- larsenite (ZnPbSiO₄): r2SCAN mean Bader charge (Pb) 1.44 e, mean Bader charge (Zn) 1.36 e, mean Bader charge (Si) 3.30 e, mean Bader charge (O) -1.53 e
- köttigite (Zn₃(AsO₄)₂·8H₂O): r2SCAN+rVV10 shear modulus 28.8 GPa, Young's modulus 72.7 GPa, Poisson ratio 0.26, density 3.39 g/cm³, hydrostatic bulk modulus 46.9 GPa, universal anisotropy index 0.61; vs observed: density 3.33 g/cm³ (koettigite)
- CoFeSrP₂ [I4̄m2]: r2SCAN states at the Fermi level 0.36 per eV per atom
- AgGa2O2(PO4) [C2/c]: r2SCAN hole mass (at 5° from c) 4.1 m_e, hole mass (at 5° from the normal to the bc plane) 9.4 m_e, hole mass (along b) 13 m_e
- Ga₂Pt₂MgSc [P3̄m1]: r2SCAN shear modulus 44.4 GPa, Young's modulus 119 GPa, Poisson ratio 0.34, density 9.94 g/cm³, hydrostatic bulk modulus 112 GPa, universal anisotropy index 0.62
- Fe₂Ni₂SrO₇ [I4/mmm]: r2SCAN+U mean Bader basin volume (Sr) 16.2 Å³, mean Bader basin volume (Ni) 7.8 Å³, mean Bader basin volume (Fe) 7.0 Å³, mean Bader basin volume (O) 11.7 Å³
- AuMgCa₄ [C2/c]: r2SCAN permittivity at 633 nm (ε1) -10, permittivity at 633 nm (ε2) 5.7
- SnSrSe₃ [Pnma]: r2SCAN+rVV10 mean Bader charge (Sr) 1.52 e, mean Bader charge (Sn) 1.35 e, mean Bader charge (Se) -0.96 e
- Cs3TlAu6S5 [P31m]: r2SCAN+rVV10 electrons per atom (filled shells, Cs 5p) 6.0, band centre from the valence band top (filled shells, Cs 5p) -8.07 eV, electrons per atom (filled shells, Tl 6s) 1.9, band centre from the valence band top (filled shells, Tl 6s) -3.99 eV, electrons per atom (filled shells, Tl 6p) 1.0, electrons per atom (filled shells, Au 5d) 9.6
- CaK₄Cl₆ [R3̄c]: r2SCAN+rVV10 quadrupole coupling size (Cl) 2.63 MHz, highest NQR line (Cl) 1.48 MHz
- Al₄Pd₂IrSr [R3̄m]: r2SCAN mean Bader basin volume (Sr) 21.6 Å³, mean Bader basin volume (Ir) 27.0 Å³, mean Bader basin volume (Pd) 27.5 Å³, mean Bader basin volume (Al) 11.6 Å³
- Zr6C2NS3 [C2/m]: r2SCAN elastic constant (C11) 282 GPa, elastic constant (C12) 102 GPa, elastic constant (C13) 110 GPa, elastic constant (C22) 284 GPa, elastic constant (C23) 111 GPa, elastic constant (C33) 277 GPa
- Ti₃Ba₂S₈ [C2/m]: r2SCAN+rVV10 electron mass (along b) 0.65 m_e, electron mass (at 4° from [10−1]) 5.6 m_e, electron mass (at 24° from the normal to the ab plane) 9.9 m_e
- BiSnAg₂ [P4/mmm]: r2SCAN states at the Fermi level per eV per atom of its element (Ag 4d) 0.053, states at the Fermi level per eV per atom of its element (Sn 5s) 0.085, states at the Fermi level per eV per atom of its element (Sn 5p) 0.46, states at the Fermi level per eV per atom of its element (Bi 6s) 0.016, states at the Fermi level per eV per atom of its element (Bi 6p) 0.62
- Ni₂La₂Ge [C2/c]: r2SCAN elastic constant (C11) 116 GPa, elastic constant (C12) 68.4 GPa, elastic constant (C13) 56.5 GPa, elastic constant (C22) 116 GPa, elastic constant (C23) 73.1 GPa, elastic constant (C33) 125 GPa
- Sn₂RuNiNb₂ [I4̄2d]: r2SCAN mean electron effective mass 0.79 m_e